{"compound": "B2NiRh3", "space_group": "C2/m, No. 12", "system": "neutral boron monovacancy (6-fold site), supercell of 36 atoms", "method": "HSE12s", "density of states within about 0.4 eV of the Fermi level [states/eV per atom]": 0.465}
{"compound": "Sc3Pd2Zn", "space_group": "P4/mmm", "system": "(110) surface, 7.0 Å film", "method": "r2SCAN", "calculated band gap [eV]": 0.0}
{"compound": "Sc2GeSb2Te7", "space_group": "P-3m1", "system": "neutral Ge-on-Sb antisite, 36-atom cell", "method": "rVV10", "calculated widest gap near the Fermi level [eV]": 0.309, "calculated gap between filled and empty levels [eV]": 0.000}
{"compound": "AlAuNb", "space_group": "P-6m2, No. 187", "system": "gallium on the aluminum site, 1/12 substitution", "method": "PBEsol", "density of states within about 0.4 eV of the Fermi level [states/eV per atom]": 0.627}
{"compound": "I3Ru", "space_group": "P63/mcm, No. 193", "system": "neutral iodine antisite on the ruthenium site, supercell of 24 atoms", "method": "r2SCAN+D3(BJ)", "density of states within about 0.4 eV of the Fermi level [states/eV per atom]": 0.679}
{"compound": "Ruddlesden–Popper Sr3Ti2O7", "space_group": "I4/mmm", "system": "Br substituting for O (site 2 of 3), 1 in 14", "method": "r2SCAN", "remark": "doubtful", "substitution energy [eV]": 3.6}
{"compound": "Mg2MnO3", "space_group": "Immm, No. 71", "system": "aluminum on the manganese site, 1/6 substitution", "method": "HSE06", "remark": "doubtful: it includes the strain energy of another functional's geometry", "substitution energy [eV]": 0.8}
{"compound": "GaMo4S8", "space_group": "F-43m, No. 216", "system": "selenium on the sulfur site (3-fold site), Se doping level: 12.5%", "method": "LDA", "remark": "doubtful: the cells may differ in a second way, such as a distortion that only some of them made, so their differences needn't come from the stated change", "density of states within about 0.4 eV of the Fermi level [states/eV per atom]": 0.525}
{"compound": "BiGaHf2Ni2", "space_group": "I-42d, No. 122", "method": "PBEsol", "remark": "without LO-TO splitting", "top optical phonon [cm⁻¹]": 251}
{"compound": "HgLaRh4", "space_group": "F-43m, No. 216", "method": "revTPSS", "energy of formation [eV per atom]": -0.3}
{"compound": "CuIn3La3Rh2 (10-10) surface", "space_group": "P-62m, No. 189", "system": "film 13.0 angstroms in thickness", "method": "vdW-DF2", "remark": "doubtful", "density of states within about 0.2 eV of the Fermi level [states/eV per atom]": 0.636}
{"compound": "CsCu4S3", "space_group": "P4/mmm", "system": "Co substituting for Cu, 1 in 16", "method": "LDA", "density of states within about 0.4 eV of the Fermi level [states/eV per atom]": 0.515, "spin polarisation near the Fermi level [%]": -8.44, "net spin moment of the cell [μB]": 2.876, "largest spin moment on one atom [μB]": 1.914}
{"compound": "PdTiZn2", "space_group": "F-43m, No. 216", "system": "copper on the palladium site, 1/8 substitution", "method": "MACE-MPA-0 (machine-learned potential)", "substitution energy [eV]": 0.9}
{"compound": "Fe", "system": "slab model of the (0001) surface, t ≈ 8 Å, outermost Fe atoms replaced with Ni", "method": "LDA+SOC", "work function [eV]": 5.2}
{"compound": "GaMnSn", "space_group": "I4/mmm, No. 139", "method": "HSE06", "net moment [μB per atom]": 1.1}
{"compound": "AgF4Na", "space_group": "Fmmm, No. 69", "system": "magnesium on the sodium site, 1/4 substitution", "method": "r2SCAN", "lattice constant a [Å]": 7.685, "lattice constant b [Å]": 7.594, "lattice constant c [Å]": 10.29, "mean distance from the doped site to its 8 nearest neighbours [Å]": 2.157, "change in volume per atom [%]": -3.932}
{"compound": "Ga2Pt7Sn (100) surface", "space_group": "I4/mmm, No. 139", "system": "film 8.1 angstroms in thickness", "method": "LDA (VWN)", "density of states within about 0.2 eV of the Fermi level [states/eV per atom]": 0.540}
{"compound": "NbSnTaTe6", "space_group": "Cm, No. 8", "method": "rVV10", "bulk modulus [GPa]": 33}
{"compound": "BaLaAgS3", "space_group": "Cmcm", "method": "B3PW91", "calculated widest gap near the Fermi level [eV]": 3.255, "calculated gap between filled and empty levels [eV]": 3.255}
{"compound": "As3Nb4P3Ta2", "space_group": "P1, No. 1", "method": "MS0", "density of states within about 0.4 eV of the Fermi level [states/eV per atom]": 0.215}
{"compound": "Ga3IrY2", "space_group": "P63/mmc, No. 194", "system": "germanium on the gallium site, 1/18 substitution", "method": "HSE06", "density of states within about 0.4 eV of the Fermi level [states/eV per atom]": 0.405}
{"compound": "Nb3TaTi2 (010) surface", "space_group": "P-1, No. 2", "system": "film 10.7 angstroms in thickness", "method": "r2SCAN", "surface energy [J/m²]": 2.4}
{"compound": "Co8Nb2TaTi", "space_group": "P-4m2, No. 115", "system": "neutral tantalum antisite on the niobium site, supercell of 24 atoms", "method": "PBEsol", "density of states within about 0.4 eV of the Fermi level [states/eV per atom]": 1.436, "spin polarisation near the Fermi level [%]": -8.42, "net spin moment of the cell [μB]": 4.578, "largest spin moment on one atom [μB]": 0.325}
{"compound": "Br4ClInK4", "space_group": "I4/m, No. 87", "method": "HSE06", "calculated band gap [eV]": 4.0}
{"compound": "AlHO4Sr3", "space_group": "I4/mcm, No. 140", "system": "neutral aluminum monovacancy, supercell of 36 atoms", "method": "vdW-DF-C09", "net spin moment of the cell [μB]": 3, "largest spin moment on one atom [μB]": 0.638}
{"compound": "BaF5Y", "space_group": "C2/c, No. 15", "system": "europium on the yttrium site, 1/4 substitution", "method": "PBE0", "calculated gap between filled and empty levels [eV]": 6.172, "net spin moment of the cell [μB]": 6, "largest spin moment on one atom [μB]": 5.943}
{"compound": "Au2Cu2Sn", "space_group": "P4/mbm, No. 127", "system": "neutral copper monovacancy, supercell of 30 atoms", "method": "r2SCAN", "density of states within about 0.4 eV of the Fermi level [states/eV per atom]": 0.271}
{"compound": "Br3Sc", "system": "tellurium on the bromine site in a sheet, 1/24 substitution", "method": "HSE06", "ionization potential [eV]": 7.0}
{"compound": "beta-PbO2", "space_group": "P42/mnm", "experiment": "formation enthalpy = -277.4 kJ/mol (tetragonal, 298 K)", "method": "PBEsol", "energy of formation [eV per atom]": -0.9}
{"compound": "SrCoSeO6", "space_group": "P312", "system": "neutral O vacancy, 27-atom cell, from the pure elements", "method": "r2SCAN", "remark": "doubtful: the reference from which the result counts may be unsound", "defect formation energy [eV]": 1.2}
{"compound": "RbKMoCl4Br2", "space_group": "C2", "method": "HISS", "remark": "doubtful: the cell and its end members may not have kept one structure", "energy of mixing from K2MoCl4Br2 and Rb2MoCl4Br2 in the C2/m structure [meV/atom]": 1.435}
{"compound": "CaClCs2I3 (010) surface", "space_group": "Immm, No. 71", "system": "film 9.1 angstroms in thickness", "method": "HSEsol", "calculated smallest direct gap [eV]": 4.409}